Computed values

Task: estimate the DFT-r2SCAN result for VNiPt2 (I4/mmm).
Answer: shear modulus μ 125 GPa and elastic modulus (E) 320 GPa

Q: What does r²SCAN+D4 give for Sc$_{2}$TaS$_{6}$ (#162)?
A: The shear modulus μ is 17 GPa and the elastic modulus (E) is 44 GPa.

Task: estimate the r²SCAN+rVV10 result for Bi12HfO20 (I23).
Answer: shear modulus μ 36 GPa and elastic modulus (E) 91 GPa

Q: What does DFT-r2SCAN give for Ta$_{4}$RePt$_{2}$ (#129)?
A: The shear modulus μ is 107 GPa and the elastic modulus (E) is 282 GPa.